First-principles data

r2SCAN+rVV10 gives C$_{10}$H$_{18}$N$_2$O$_3$ (space group P2$_1$, No. 4) an energy separation between the two highest valence bands of 0.00 eV.
r2SCAN gives K$_3$Mo$_2$NaO$_8$ (space group C2/c, No. 15) an energy separation between the two highest valence bands of 0.00 eV.
r2SCAN gives strontium magnesium niobate (space group P$\bar{3}$m1, No. 164) an energy separation between the two highest valence bands of 0.00 eV.
r2SCAN gives BiFO$_2$Sn (space group P2$_1$/m, No. 11) an energy separation between the two highest valence bands of 1.33 eV.
r2SCAN predicts that F$_8$IK$_3$ (space group I4/mmm, No. 139) has an energy separation between the two highest valence bands of 0.77 eV.
r2SCAN gives Ca$_7$N$_9$V$_3$ (space group P2$_1$/m, No. 11) an energy separation between the two highest valence bands of 0.00 eV.
r2SCAN+rVV10 gives C$_8$H$_{14}$ClN$_3$O$_4$S (space group P2$_1$, No. 4) an energy separation between the two highest valence bands of 0.00 eV.
r2SCAN gives Sr4O3F2 (space group C2/m) an energy separation between the two highest valence bands of 0.01 eV.
r2SCAN+rVV10 predicts that Br$_6$CsPbTm (space group P312, No. 149) has an energy separation between the two highest valence bands of 0.53 eV.
r2SCAN+rVV10 predicts that C$_7$H$_8$O$_5$ (space group C2/c, No. 15) has an energy separation between the two highest valence bands of 0.00 eV.
r2SCAN+rVV10 gives CsLiP$_2$Si (space group C2/m, No. 12) an energy separation between the two highest valence bands of 0.46 eV.
r2SCAN gives Y2TiMoO8 (space group I-4) an energy separation between the two highest valence bands of 0.00 eV.
r2SCAN gives paraelectric potassium arsenate monobasic an energy separation between the two highest valence bands of 0.00 eV.
r2SCAN predicts that Ba3SrF8 (space group I4/mmm) has an energy separation between the two highest valence bands of 0.00 eV.
r2SCAN+rVV10 predicts that AlIn$_7$P$_8$ (space group F$\bar{4}$3m, No. 216) has an energy separation between the two highest valence bands of 0.00 eV.
r2SCAN+rVV10 gives Al$_2$Br$_8$NaRb (space group R$\bar{3}$, No. 148) an energy separation between the two highest valence bands of 0.00 eV.